Simulation summary

Compound	System	Method	Remark	Polarization estimated from nominal ionic charges [μC/cm2]
8-formula-unit SrTiO3 perovskite supercell with 2 Sn substituted for Ti	one quasi-random cell, stress-free, space group Cmc21, pseudocubic axes a ≤ b ≤ c	DFT (LDA)	not checked against measurements; the cell is polar, so this may be a frozen ferroelectric's response; omits the quantum motion that keeps real SrTiO3 non-polar; includes local shifts around the defects	7.0